Calculated properties

C3H18N9O8Ta [Pc] by r2SCAN+rVV10 -> cohesive energy per atom with spin-orbit coupling (SOC) 4.11 eV atom⁻¹
CsAmCl6 [R-3m] by r2SCAN+rVV10 shifted to the HSE06 gap -> refractive index at 589 nm (E ⊥ c) 2.54, index of refraction for c-polarized light (589 nm) 2.71
Al4Ga4Mn4Y [No. 139] by r²SCAN -> stiffness matrix element C11 202 GPa, stiffness matrix element C12 41.8 GPa, stiffness matrix element C13 29.2 GPa, stiffness matrix element C33 143 GPa, stiffness matrix element C44 72.7 GPa, stiffness matrix element C66 57.0 GPa
Cl2FKSn [No. 11] by r2SCAN+rVV10 -> average volume per atom 24.1 Å3/atom
H6PdRhSr2 [No. 139] by r²SCAN -> real permittivity ε′ at 633 nm -7.7, absorptive part ε2 of the complex permittivity for 633 nm light 5.8
La14YAl [P4/mmm] by r²SCAN -> 5d-projected electron count per La site in the occupied bands 2.3, occupied La 5d band center relative to the Fermi level -0.94 eV, 4f-projected electron count per La site in the occupied bands 0.1, occupied La 4f band center relative to the Fermi level -0.60 eV, 4d-projected electron count per Y site in the occupied bands 1.8, occupied Y 4d band center relative to the Fermi level -0.78 eV
Heusler Ag2InY by r²SCAN -> formation energy from the elements -0.41 eV atom⁻¹
Ca7GeN6 [No. 60] by HSE -> theoretical band gap 2.78 eV
iron(II) dihydrogen diphosphate (FeH2P2O7) [No. 15] by r2SCAN+U -> Neel temperature 4.8 K, magnetic transition temperature (MFA) 7.0 K, TCW -7.8 K, magnon bandwidth 0.95 meV, spin-wave velocity along the fastest direction 0.64 km/s, minimum spin-wave velocity 0.16 km/s
C11H18INO [No. 2] by r2SCAN+rVV10 -> formation energy from the elements -0.19 eV atom⁻¹
Ti6IrSn [Amm2], 119Sn Mössbauer spectrum by r²SCAN -> isomer shift (IS) at the Sn site relative to CaSnO3 or SnO2 1.59 mm/s, Sn Mössbauer ΔEQ 0.29 mm/s, zz component of the Sn electric-field-gradient tensor in its principal axis system -3.44 ×10²¹ V/m², tin electric field gradient (EFG) asymmetry parameter 0.40
Sr3Cr2O8 [P-1] by HSE -> maximum absolute site-projected moment within Cr spheres 0.77 Bohr magnetons